DFT results

formula	system	functional	remark	energy required to fully detach neutral SiH3 without re-optimisation of either fragment [eV]
Si(111), with one H on each top Si atom, then modified (added H: 5.2 per nm²)	recoil ejection of SiH3 from the surface, SiH3 with 1 Si-Si bond to the surface given a translational kick straight out along the normal, its Si starting 0.55 Å under the highest atom, in a 1.15 nm² cell at 0 K	r2SCAN	this method missed its lab check on differences between elements' cohesive energies	2.92